1. HfNbO8Zr2 (C222): PBE (remark: doubtful: it includes the strain energy of another functional's geometry) heat of formation -3.17 eV/atom
2. ordered Sn0.75Ge0.25O2 (Immm), uniaxial [010] strain of +1.5%: PBE longest center-to-vertex distance in the Sn coordination polyhedron 2.117 Å, mean ε_trans -0.183 %
3. MgGeN2 (P3m1), -1.5% uniaxial strain along [0001]: r²SCAN a-axis length 3.218 Å, c-axis length 5.273 Å, mass density 4.388 g/cm3, mean nearest-neighbour distance 1.870 Å, shortest center-to-vertex distance in the Mg coordination polyhedron 1.979 Å, longest center-to-vertex distance in the Mg coordination polyhedron 2.118 Å [expt.: unstrained MgGeN2 (Pna21): density 4.41 g/cm³ (X-ray density, X-ray powder diffraction)]
4. Ta (Im-3m), under +1.12% shear between [110] and [001]: EAM (force field) strain energy 0.612 meV per atom, τ 0.976 GPa
5. AlGa2N3 (P3m1): PBEsol heat of formation -0.91 eV/atom
6. GaInTe3 (R3c): PBE heat of formation -0.16 eV/atom
7. CdHgCl2Br2 (P21/m): PET-OMat-S+D3(BJ) (machine-learned potential) lowest optical phonon frequency at Γ (imaginary shown as negative) 13.81 cm⁻¹
8. ordered WS0.75Se1.25 (P3m1), (0001) biaxial strain, ε = -1%: optB86b-vdW calculated E_g^dir 1.228 eV
9. gamma′-Co3Ti: PBE density of electronic states g(E) within roughly 0.2 eV on either side of the Fermi level 1.092 states/eV per atom, average Fermi velocity 2.416 10⁵ m/s, DOS spin polarization near E_F -82.79 %, max. atomic spin moment m_s 1.133 Bohr magnetons
10. ordered PbGe0.5Sn0.5 (P3m1), under 1 GPa pressure: r²SCAN volume 34.2 Å³ per atom
11. ordered AlAs0.5Sb0.5 (R3m), under +1.2% shear between [0001] and [1-100]: PBEsol+D3(BJ) (remark: without LO-TO splitting) maximum zone-center phonon frequency (no LO-TO splitting) 372 cm⁻¹
12. Pb2MgS2Se (P3m1): HSE06 calculated E_g^dir 1.212 eV